Computed values

At the an optimally tuned hybrid level, KAlS2 (P212121) shows a calculated band gap of 6.16 eV.

According to HSE06, KAlSiS4 (No. 89) has a calculated band gap of 4.56 eV.

At the r2SCAN+rVV10 level, K2Zr(BO3)2 (No. 166) shows a calculated band gap of 4.13 eV.

According to HSE06, NaCaLuF6 (No. 143) has a calculated band gap of 9.65 eV.

According to r2SCAN, ScNbS2 (P63/mmc) has a calculated band gap of 0.00 eV.

At the HSE06 level, Cs2ThF6 (P-3) shows a calculated band gap of 8.36 eV.

At the HSE06 level, rhombohedral Bi2Se3 shows a calculated band gap of 0.82 eV. When it is measured, the band gap is 0.27 eV (tetradymite, 298 K).

According to HSE06, BaBeF4 (No. 88) has a calculated band gap of 9.83 eV.